Calculated properties

We ran r²SCAN+rVV10 on PtZnSn in F-43m and found that its spectral bandwidth of optical hyperbolicity is 0.00 eV, its chroma C* is 40, its lightness L* is 89, its a* is -2, its b* (yellowness/blueness) is 40 and its lowest principal plasma energy is 8.18 eV.

When MgSr$_2$Ge$_2$ in P4/mbm is calculated with r²SCAN, the spectral bandwidth of optical hyperbolicity is 0.00 eV, the chroma C* is 11, the lightness L* is 66, the a* is 0.00, the b* (yellowness/blueness) is -11 and the lowest principal plasma energy is 2.55 eV.

When Nb$_5$Se$_4$ in I4/m is calculated with r²SCAN, the spectral bandwidth of optical hyperbolicity is 0.00 eV, the chroma C* is 2, the lightness L* is 76, the a* is 1, the b* (yellowness/blueness) is 2 and the lowest principal plasma energy is 2.78 eV.

When WTaSi$_4$ in Cmmm is calculated with r²SCAN, the spectral bandwidth of optical hyperbolicity is 0.00 eV, the chroma C* is 3, the lightness L* is 76, the a* is -3, the b* (yellowness/blueness) is 1 and the lowest principal plasma energy is 3.63 eV.

We ran r²SCAN on GaIrLi in P6$_3$/mmc and found that its spectral bandwidth of optical hyperbolicity is 0.00 eV, its chroma C* is 8, its lightness L* is 80, its a* is 0.00, its b* (yellowness/blueness) is 8 and its lowest principal plasma energy is 5.19 eV.

When Al$_3$PdMg$_5$ in P$\bar{6}$2m is calculated with r²SCAN, the spectral bandwidth of optical hyperbolicity is 0.00 eV, the chroma C* is 1, the lightness L* is 92, the a* is 1, the b* (yellowness/blueness) is 0.00 and the lowest principal plasma energy is 5.58 eV.

We ran r²SCAN on MgAu2 in Cmcm and found that its spectral bandwidth of optical hyperbolicity is 0.00 eV, its chroma C* is 8, its lightness L* is 89, its a* is 0.00, its b* (yellowness/blueness) is 8 and its lowest principal plasma energy is 6.55 eV.

When NiTiSb in F$\bar{4}$3m is calculated with r²SCAN, the spectral bandwidth of optical hyperbolicity is 0.00 eV, the chroma C* is 5, the lightness L* is 74, the a* is -3, the b* (yellowness/blueness) is -4 and the lowest principal plasma energy is 3.56 eV.

We ran r²SCAN on PdTe in R3m and found that its spectral bandwidth of optical hyperbolicity is 0.00 eV, its chroma C* is 3, its lightness L* is 82, its a* is -2, its b* (yellowness/blueness) is 2 and its lowest principal plasma energy is 2.59 eV.

We ran r²SCAN on SrB$_6$ in Pm$\bar{3}$m and found that its spectral bandwidth of optical hyperbolicity is 0.00 eV and its −ε$_1$/ε$_2$ at 633 nm is 0.00.

When Zr2BCl2 in P-3m1 is calculated with r²SCAN, the spectral bandwidth of optical hyperbolicity is 0.89 eV, the chroma C* is 19, the lightness L* is 59, the a* is 13, the b* (yellowness/blueness) is 14 and the lowest principal plasma energy is 0.48 eV.

We ran r²SCAN on InCuMg in P$\bar{6}$2m and found that its spectral bandwidth of optical hyperbolicity is 0.00 eV, its chroma C* is 4, its lightness L* is 88, its a* is -1, its b* (yellowness/blueness) is -4 and its lowest principal plasma energy is 5.92 eV.

When Bi$_2$Po in P$\bar{3}$m1 is calculated with r²SCAN, the spectral bandwidth of optical hyperbolicity is 0.00 eV, the chroma C* is 3, the lightness L* is 90, the a* is -1, the b* (yellowness/blueness) is -2 and the flat-surface absorptance averaged over the solar spectrum is 30 %.

We ran r²SCAN on Al$_3$Pt$_2$Ti in Pn$\bar{3}$m and found that its spectral bandwidth of optical hyperbolicity is 0.00 eV, its chroma C* is 5, its lightness L* is 73, its a* is -5, its b* (yellowness/blueness) is -2 and its lowest principal plasma energy is 3.14 eV.

We ran r²SCAN on Ba$_4$Sb$_4$I$_3$ in I4/mmm and found that its spectral bandwidth of optical hyperbolicity is 1.52 eV, its chroma C* is 13, its lightness L* is 65, its a* is 5, its b* (yellowness/blueness) is 12 and its lowest principal plasma energy is 0.02 eV.

We ran r²SCAN on MgHgSn in P4mm and found that its spectral bandwidth of optical hyperbolicity is 0.00 eV, its chroma C* is 1, its lightness L* is 94, its a* is 0.00, its b* (yellowness/blueness) is -1 and its lowest principal plasma energy is 6.27 eV.

We ran r²SCAN on Hg$_2$MgSr in Fm$\bar{3}$m and found that its spectral bandwidth of optical hyperbolicity is 0.00 eV, its chroma C* is 14, its lightness L* is 92, its a* is -3, its b* (yellowness/blueness) is 14 and its lowest principal plasma energy is 6.46 eV.

We ran r²SCAN+rVV10 on CuCaSb in P6$_3$/mmc and found that its spectral bandwidth of optical hyperbolicity is 0.00 eV, its chroma C* is 3, its lightness L* is 79, its a* is -2, its b* (yellowness/blueness) is 1 and its flat-surface absorptance averaged over the solar spectrum is 54 %.

When Zn$_3$Pt$_5$ in Cmmm is calculated with r²SCAN, the spectral bandwidth of optical hyperbolicity is 0.00 eV, the chroma C* is 1, the lightness L* is 82, the a* is 0.00, the b* (yellowness/blueness) is -1 and the lowest principal plasma energy is 4.87 eV.

We ran r²SCAN on SrIn3 in Pm-3m and found that its spectral bandwidth of optical hyperbolicity is 0.00 eV, its chroma C* is 1, its lightness L* is 93, its a* is -1, its b* (yellowness/blueness) is 1 and its lowest principal plasma energy is 6.91 eV.

When PtZrGe in Pnma is calculated with r²SCAN, the spectral bandwidth of optical hyperbolicity is 0.00 eV, the chroma C* is 3, the lightness L* is 76, the a* is 3, the b* (yellowness/blueness) is 1 and the flat-surface absorptance averaged over the solar spectrum is 47 %.

When Li13Sn5 in P-3m1 is calculated with r²SCAN, the spectral bandwidth of optical hyperbolicity is 0.00 eV, the chroma C* is 8, the lightness L* is 64, the a* is 5, the b* (yellowness/blueness) is -7 and the lowest principal plasma energy is 2.85 eV.

When Sr2Pd in Pnma is calculated with r²SCAN, the spectral bandwidth of optical hyperbolicity is 0.00 eV, the chroma C* is 13, the lightness L* is 76, the a* is 3, the b* (yellowness/blueness) is 13 and the lowest principal plasma energy is 2.02 eV.

When Au5Ga4Sb3 in R-3m is calculated with r²SCAN+rVV10, the spectral bandwidth of optical hyperbolicity is 0.00 eV, the chroma C* is 2, the lightness L* is 91, the a* is 1, the b* (yellowness/blueness) is 2 and the lowest principal plasma energy is 4.60 eV.

When SrZnGe in P63/mmc is calculated with r²SCAN+rVV10, the spectral bandwidth of optical hyperbolicity is 0.00 eV, the chroma C* is 11, the lightness L* is 78, the a* is -3, the b* (yellowness/blueness) is 11 and the flat-surface absorptance averaged over the solar spectrum is 53 %.

We ran r²SCAN on ZrInSe$_2$ in P$\bar{3}$m1 and found that its spectral bandwidth of optical hyperbolicity is 0.00 eV, its chroma C* is 7, its lightness L* is 67, its a* is -6, its b* (yellowness/blueness) is 3 and its lowest principal plasma energy is 2.73 eV.

We ran r²SCAN+rVV10 on HfBCl in P$\bar{3}$m1 and found that its spectral bandwidth of optical hyperbolicity is 0.62 eV, its chroma C* is 2, its lightness L* is 63, its a* is -1, its b* (yellowness/blueness) is -2 and its lowest principal plasma energy is 0.52 eV.

When CuScSi in Pnma is calculated with r²SCAN+rVV10, the spectral bandwidth of optical hyperbolicity is 0.00 eV, the chroma C* is 5, the lightness L* is 76, the a* is -1, the b* (yellowness/blueness) is 5 and the lowest principal plasma energy is 1.57 eV.

We ran r²SCAN on InPdSr in Pnma and found that its spectral bandwidth of optical hyperbolicity is 0.00 eV, its chroma C* is 3, its lightness L* is 78, its a* is -2, its b* (yellowness/blueness) is -1 and its lowest principal plasma energy is 2.99 eV.

We ran r²SCAN on PbCa in Pm$\bar{3}$m and found that its spectral bandwidth of optical hyperbolicity is 0.00 eV and its lowest principal plasma energy is 7.26 eV.

We ran r²SCAN on Pd$_2$SbTe in P$\bar{6}$m2 and found that its spectral bandwidth of optical hyperbolicity is 0.00 eV, its chroma C* is 4, its lightness L* is 85, its a* is 2, its b* (yellowness/blueness) is 4 and its lowest principal plasma energy is 5.33 eV.

When NiCa$_2$Se in Cmcm is calculated with r²SCAN, the spectral bandwidth of optical hyperbolicity is 0.12 eV, the chroma C* is 3, the lightness L* is 62, the a* is 2, the b* (yellowness/blueness) is 1 and the lowest principal plasma energy is 0.36 eV.